First-principles data

InTi2Hf3 in Cmmm (pressure: 1.5 GPa) was studied in MS-PBEl, where its atomic volume equals 19.9 Å³/atom.
Within PET-MAD-S 1.6 (machine-learned potential), RuGe2 in C2/m (uniaxially strained by -1% along [100]) is found to have a total energy per atom referenced to zero strain of 1.188 meV atom⁻¹ and a uniaxial tensile stress (negative in compression) of -2.540 GPa.
Cu4IrTa in F-43m was studied in r²SCAN, where its atomic volume equals 12.6 Å³/atom.
Within BEEF-vdW, ZnNbI4 in C2/m (lattice fixed to that of NbCdI4) is found to have an electronic DOS in a window of about ±0.2 eV centered on the Fermi energy of 0.757 states/eV per atom.